DFT results

formula & space group & theory & remark & B/G & P-wave velocity V$_{P}$ [km/s] & shear wave velocity [km/s] & mean sound velocity v$_{m}$ [km/s] & Debye temp. [K] & lower limit of lattice thermal conductivity [W/(m·K)] \\
\hline
tetragonal In$_{7}$Ir$_{2}$Ca & I4/mmm & r2SCAN & metallic, and in good metals electrons carry most of the heat & 2.47 & 3.64 & 1.87 & 2.09 & 220 & 0.51 \\
rhombohedral In$_{2}$Zn$_{2}$Mg$_{2}$Sr & R-3m & r2SCAN & metallic, and in good metals electrons carry most of the heat & 1.33 & 4.26 & 2.61 & 2.88 & 296 & 0.63 \\
tetragonal IrHoSi$_{3}$ & I4mm & r2SCAN & metallic, and in good metals electrons carry most of the heat & 2.19 & 5.11 & 2.72 & 3.04 & 353 & 0.89 \\
triclinic C$_{12}$H$_{32}$Br$_{2}$CoO$_{10}$ & P-1 & r²SCAN+rVV10 & - & 2.24 & 3.67 & 1.94 & 2.17 & 312 & 0.98 \\
triclinic V$_{2}$Mn$_{3}$Co$_{3}$O$_{16}$ & P1 & r²SCAN+U & - & 1.70 & 7.09 & 4.07 & 4.52 & 626 & 1.8 \\
orthorhombic ThAgRbS$_{3}$ & Cmcm & r²SCAN+rVV10 & - & 1.62 & 3.45 & 2.01 & 2.23 & 222 & 0.46 \\
tetragonal GaIr$_{4}$Sc$_{2}$Si$_{3}$ & P-4m2 & r2SCAN & metallic, and in good metals electrons carry most of the heat & 4.40 & 4.93 & 2.06 & 2.33 & 275 & 0.79 \\
cubic UPaRb$_{2}$S$_{6}$ & Fm-3m & r²SCAN+rVV10 & - & 1.99 & 4.84 & 2.66 & 2.96 & 289 & 0.61 \\
orthorhombic MoZrN$_{2}$ & Pnma & r2SCAN & metallic, and in good metals electrons carry most of the heat & 1.82 & 7.90 & 4.45 & 4.95 & 662 & 1.9 \\
ScAu3 & I4/mmm & r2SCAN & metallic, and in good metals electrons carry most of the heat & 3.59 & 3.56 & 1.61 & 1.81 & 206 & 0.55 \\
Ba2AsTe4 & P21/m & r²SCAN+rVV10 & metallic, and in good metals electrons carry most of the heat & 2.09 & 2.84 & 1.54 & 1.71 & 155 & 0.30 \\
TaVTe4 & P2/m & r²SCAN+rVV10 & metallic, and in good metals electrons carry most of the heat & 1.56 & 2.73 & 1.60 & 1.78 & 175 & 0.36 \\
monoclinic PtGeSe$_{4}$ & C2/m & r²SCAN+rVV10 & - & 1.55 & 3.38 & 1.99 & 2.20 & 233 & 0.52 \\
tetragonal Au$_{2}$AgMgSr & I-4m2 & r2SCAN & metallic, and in good metals electrons carry most of the heat & 3.51 & 3.17 & 1.44 & 1.63 & 170 & 0.42 \\
Sc4HfCu5 & P4/mmm & r2SCAN & metallic, and in good metals electrons carry most of the heat & 2.27 & 4.93 & 2.60 & 2.90 & 337 & 0.85 \\
orthorhombic Al$_{3}$ZnIr$_{4}$ & Pmmm & r2SCAN & metallic, and in good metals electrons carry most of the heat & 1.86 & 5.48 & 3.07 & 3.41 & 428 & 1.1 \\
NH4CaCl3 & Pmc21 & r2SCAN & - & 2.06 & 4.98 & 2.70 & 3.02 & 353 & 0.89 \\
SrAg2ScF8 & P-1 & r2SCAN & - & 2.98 & 3.82 & 1.84 & 2.07 & 255 & 0.71 \\
NiScON & P4/mmm & r2SCAN & - & 1.54 & 8.49 & 5.01 & 5.55 & 761 & 2.2 \\
rhombohedral Zn$_{8}$Au$_{6}$Mn & R-3 & r2SCAN & metallic, and in good metals electrons carry most of the heat & 4.88 & 3.50 & 1.40 & 1.59 & 183 & 0.52 \\
MnNi2Rh5 & I4/mmm & r2SCAN & metallic, and in good metals electrons carry most of the heat & 1.98 & 5.85 & 3.21 & 3.58 & 453 & 1.2 \\
rhombohedral Ni$_{8}$MgSc$_{3}$ & R3m & r2SCAN & metallic, and in good metals electrons carry most of the heat & 2.29 & 6.05 & 3.18 & 3.55 & 448 & 1.2 \\
orthorhombic Al$_{5}$NbSc$_{6}$ & Immm & r2SCAN & metallic, and in good metals electrons carry most of the heat & 1.78 & 6.52 & 3.70 & 4.11 & 454 & 1.1 \\
AgAsS2O8 & R-3 & r2SCAN & - & 2.04 & 4.19 & 2.28 & 2.54 & 329 & 0.92 \\